Calculated properties

We ran DFT (LDA) on Hg2Zn2S3Te [Cm] (remark: doubtful: it includes the strain energy of another functional's geometry) and found that its enthalpy of formation is -0.46 eV per atom.

When Mo3Nb2Ta [I4/mmm] (ordered I4/mmm structure with 56% unlike-atom pairs) is calculated with DFT-r2SCAN, the enthalpy of formation is -0.15 eV per atom.

When AlWS4 [Cmmm] is calculated with RPA@r2SCAN, the enthalpy of formation is -0.74 eV per atom.

When InScGe2O7 [C2/m] (C2 order with 67% unlike pairs) is calculated with DFT-r2SCAN, the enthalpy of formation is -2.33 eV per atom.

We ran SCAN on Fe2AsCl [R3m] (remark: doubtful: it includes the strain energy of another functional's geometry) and found that its enthalpy of formation is 0.05 eV per atom.

We ran PET-MAD-S 1.6 (machine-learned potential) on GaB4P5 [R3m] and found that its enthalpy of formation is -0.35 eV per atom.

When Cu3AsS3Se [Amm2] is calculated with PET-OMat-S (machine-learned potential), the enthalpy of formation is -0.20 eV per atom.

When RuIr2Si2 [P-3m1] is calculated with DFT-PBEsol, the enthalpy of formation is -0.57 eV per atom.

When CdMgBa2As4 [I-4m2] is calculated with DFT-PBEsol, the enthalpy of formation is -0.74 eV per atom.

We ran optB88-vdW on Pt3Se4 [C2/m] (remark: doubtful: it includes the strain energy of another functional's geometry) and found that its enthalpy of formation is -0.13 eV per atom.

When Cu4Cd2S5Se [P3m1] is calculated with DFT-PBEsol, the enthalpy of formation is -0.26 eV per atom.

When Mo3Mn2 [P4/mmm] is calculated with DFT-PBEsol, the enthalpy of formation is 0.13 eV per atom.